Calculated properties

FeCo4Pd3Pt2 (Pmmm) by PET-OMat-S (machine-learned potential) => VRH shear modulus G 84.75 GPa, E_VRH 211.1 GPa, highest phonon frequency at q = 0 for the cell used in the calculation 222.5 cm-1, E_mix (ref. FeCo4Pt5 and FeCo4Pd5, both Pmmm) -5.658 meV/atom, Voigt-Reuss-Hill Poisson ratio ν_VRH 0.245, vL (polycrystal) 4.511 km/s
HfTi2NbN4 (P4mm, #99), neutral titanium vacancy (V_Ti) (site 1 of 2), simulation box of 32 atoms by DFT-HSE06 => electronic density of states near the Fermi level (within about 0.4 eV) 0.291 states/eV per atom
Hf2Zr3N4 (P-3m1) by HISS => electronic density of states near the Fermi level (within about 0.2 eV) 0.300 states/eV per atom
GaAl2PAs2 (Immm, #71), (001) surface plane, film 11.3 angstroms in thickness by DFT-HSE06 (remark: doubtful: it includes the strain energy of another functional's geometry) => surface energy 0.61 J m⁻²
VIr5 (Cmmm, #65), (100) surface plane, film 5.7 angstroms in thickness by r2SCAN+SOC => WF 5.16 eV
MgTl2SiTe2Se2 (C2, #5) by PET-OMat-S (machine-learned potential) => E_f -0.53 eV atom⁻¹
ScCoH3 (Cmcm, #63), neutral scandium vacancy (V_Sc), simulation box of 40 atoms by PBEsol+DMFT => max. long-lived d moment (PM state) 0.218 μ_B, largest instantaneous d-shell moment m_inst 1.380 μ_B
Pt8Si (I4/mmm) by DFT-r2SCAN => volumetric mass density 19.58 g/cm³, average nearest-neighbor distance 2.694 Å, cell parameter a 8.274 Å, c 3.936 Å, average distance from Pt to its 12 nearest neighbors 2.773 Å
TaWMo2Co12 (P-6m2, #187) by DFT-r2SCAN => electronic density of states near the Fermi level (within about 0.4 eV) 0.642 states/eV per atom, spin polarization near the Fermi level -4.37 %, maximum local spin moment 0.710 μ_B
FeRhSe2 (P-4m2, #115) by r2SCAN+D3(BJ) => cell parameter a 3.795 Å, c 5.307 Å, volumetric mass density 6.881 g/cm³, average nearest-neighbor distance 2.358 Å, avg. interlayer spacing 5.307 Å
zircon-type gadolinium vanadate by PBEsol+SOC => total magnetic moment per atom 1.16 μB per atom
LaTiO3 (C2/m), (100) surface, 13.1 Å film by optB86b-vdW (remark: doubtful: it includes the strain energy of another functional's geometry) => surface energy 0.68 J m⁻²